Simulation summary

BEEF-vdW run on tetragonal VCrNi8 intermetallic (space group #83) finished: theoretical band gap = 0.0 eV
QSGW run on trigonal NaGeP (space group #156) finished: theoretical band gap = 1.6 eV
evGW@r2SCAN run on beta-selenium dioxide (space group #26), +0.8% biaxial strain in the (001) plane finished: theoretical band gap = 6.3 eV
HSEsol run on trigonal tantalum niobium titanium carbide Ta2Nb3TiC6 (space group #156) finished: theoretical band gap = 0.0 eV
r2SCAN meta-GGA run on trigonal SnGeSi (space group #156), +1% biaxial strain in the (0001) plane finished: theoretical band gap = 0.0 eV
HSE06 hybrid DFT run on rhombohedral cesium gold phosphide Cs3Au3P2 (space group #166), +1.5% uniaxial strain along [11-20] finished: theoretical band gap = 1.7 eV
N12-SX run on tetragonal AgIn3As2Se2 (space group #115) finished: theoretical band gap = 0.5 eV
HSE06 hybrid DFT run on monoclinic TaAl5 intermetallic (space group #8) finished: theoretical band gap = 0.0 eV
DFT (PBEsol) run on RbNaMg2As2 (space group P4mm), on the lattice of KNaMg2As2 finished: theoretical band gap = 0.9 eV
HSE06 hybrid DFT run on half-Heusler TiPtGe, at 12 GPa finished: theoretical band gap = 1.7 eV
DFT-LDA run on monoclinic Cs4Pt2S2TeSe (space group #8) finished: theoretical band gap = 1.0 eV
TASK run on LiBeP (space group F-43m) finished: theoretical band gap = 2.0 eV
DFT-LDA run on tetragonal AgInGeSe4 (space group #82), +1.5% uniaxial strain along [001] finished: theoretical band gap = 0.7 eV [expt.: unstrained AgInGeSe4 (tetragonal): band gap = 1.58 eV]
r2SCAN meta-GGA run on tetragonal TiPdIrAu intermetallic (space group #119), on the lattice of TiPdNiAu finished: theoretical band gap = 0.0 eV
DFT-LDA run on monoclinic Ba4AsSe2Br (space group #10), on the lattice of Ba4AsSe2Cl finished: theoretical band gap = 0.3 eV
HSE06 hybrid DFT run on orthorhombic W3ZnCd2Al6 intermetallic (space group #69) finished: theoretical band gap = 0.0 eV
r2SCAN meta-GGA run on orthorhombic In5P2Sb3 (space group #44) (remark: doubtful: the gap is so narrow that the bands may be crossed or inverted) finished: theoretical band gap = 0.1 eV
DD-PBE0+SOC run on rhombohedral Pb4STe3 (space group #160) finished: theoretical band gap = 0.7 eV
HSE06 hybrid DFT run on hexagonal magnesium zinc selenide MgZn2Se3 (space group #186) finished: theoretical band gap = 2.7 eV
r2SCAN meta-GGA run on orthorhombic Ge2As2O (space group #36) finished: theoretical band gap = 1.1 eV
N12 run on tetragonal MgZrGa6 intermetallic (space group #123) finished: theoretical band gap = 0.0 eV
HISS run on tetragonal indium gallium aluminum arsenide In3Ga2AlAs6 (space group #115) finished: theoretical band gap = 1.3 eV
WC run on tetragonal silver cadmium iodide (space group #111) finished: theoretical band gap = 1.6 eV
HLE17 run on monoclinic HfZr2S2Se2Te2 (space group #8), -1.2% biaxial strain in the (001) plane finished: theoretical band gap = 0.0 eV